Calculated properties

When α-Zn2V2O7 [C2/c] (at 4.5 GPa) is calculated with DFT-r2SCAN, the electron effective mass m* is 1.45 m_0.
When β-V₂O₅ is calculated with LDA (VWN), the hole effective mass m_h* harmonically averaged over directions is 2.268 m_0.